Calculated properties

## Ga1 N4 Sc3 in Cm, no. 8
PBEsol results
remark: doubtful: the cell and its end members may not have kept one structure
energy of mixing from GaN and ScN in the P63mc structure: 107.3 meV/atom